Computed values

With a mean-field microkinetic model on optB88-vdW//rev-vdW-DF2 (worse than guessing on published processes), we obtain for ABC-type thermal ALD of TiSi$_2$ (A = TiF$_4$, B = SiCl$_4$, C = H$_2$) on the Si-terminated C54-TiSi$_2$(111) surface (doses: 10 Pa for 2 s then 100 Pa for 10 s then 100 Pa for 10 s, with 5 s purges) (remark: this model missed its lab check; some by-products' volatility is assumed; saturation is unsure, as dense layers rebuild the surface; no growth of TiSi2; that may be false, as this functional puts deposition too far uphill) a net GPC (Si, 200 °C) of -0.0054 atoms/nm² and a net GPC (Ti, 200 °C) of 0.00 atoms/nm². With a mean-field microkinetic model on optB88-vdW//rev-vdW-DF2 (worse than guessing on published processes), we obtain for the TaSi$_2$ film grown by thermal ALD from sequential TaCl$_5$ and SiH$_4$ exposures, in that order, on Si-terminated TaSi$_2$(10-12) (doses: 10 Pa for 2 s then 100 Pa for 10 s, with 5 s purges) (remark: this model missed its lab check; some by-products' volatility is assumed; saturation is unsure, as dense layers rebuild the surface; self-limited growth) a net GPC (Si, 300 °C) of 2.0 atoms/nm² and a net GPC (Ta, 300 °C) of 1.0 atoms/nm². Calculations on three-step thermal ALD of WSi$_2$ with WF$_6$, SiCl$_4$ and H$_2$ pulses, in that order, on Si-terminated tetragonal WSi$_2$(112) (doses: 10 Pa for 2 s then 100 Pa for 10 s then 100 Pa for 10 s, with 5 s purges) with a mean-field microkinetic model on optB88-vdW//rev-vdW-DF2 (worse than guessing on published processes) (remark: this model missed its lab check; some by-products' volatility is assumed; saturation is unsure, as dense layers rebuild the surface; no growth of WSi2; that may be false, as this functional puts deposition too far uphill) yield a net GPC (Si, 100 °C) of 0.00 atoms/nm², a net GPC (W, 100 °C) of 0.00 atoms/nm², a net GPC (Si, 300 °C) of 0.00 atoms/nm², a net GPC (W, 300 °C) of 0.00 atoms/nm², a net GPC (Si, 400 °C) of 0.00 atoms/nm² and a net GPC (W, 400 °C) of 0.037 atoms/nm². Calculations on thermal TiSi ALD on Si-terminated TiSi(210) (b < c < a) using a TiI4/SiH3N(CH3)2 pulse sequence (doses: 10 Pa for 2 s then 100 Pa for 10 s, with 5 s purges) with a mean-field microkinetic model on optB88-vdW//rev-vdW-DF2 (worse than guessing on published processes) (remark: this model missed its lab check; saturation is unsure, as dense layers rebuild the surface; no growth of TiSi, with solid C favoured; that may be false, as this functional puts deposition too far uphill; not yet steady) yield a net GPC (Si, 400 °C) of 0.0058 atoms/nm² and a net GPC (Ti, 400 °C) of 0.00 atoms/nm².